## Zr-Ti-Ag compound ZrTiAg [I4mm]
PET-OMat-S (machine-learned potential) results
E_f: -0.09 eV atom⁻¹

## Ti-Rh-Pt-Zn compound TiRhPtZn [I-4m2], (100) facet, 8.0 Å film
HSE06 results
DOS near E_F (about ±0.2 eV): 0.568 states/eV per atom

## Zn4SiGeO8 [I-4]
DD-PBE0 results
calculated band gap: 5.18 eV

## In3P2Sb [Cm], Sn substituting for In (site 1 of 6), 1 in 18
r²SCAN+SOC results
remark: doubtful: it includes the strain energy of another functional's geometry
substitution energy E_sub: 1.08 eV